First-principles data

Q: What does TASK give for the (110) surface plane of PtGaAl$_4$ (I4$_1$/amd, No. 141) (thickness t = 8.4 Å) (remark: doubtful)?
A: The near-Fermi-level density of states (DOS, window half-width ≈ 0.2 eV) is 0.342 states/eV per atom.

Task: estimate the HSE06 result for a (010) film of Ti5TaCo6 (about 12 Å thick ({110} on the underlying cubic axes), with Pt for the outermost Co).
Answer: calculated band-gap energy 0.0 eV